First-principles data

We ran r2SCAN+U on LiMn2GaO6 in No. 159 and found that its ρ is 5.02 g/cm³.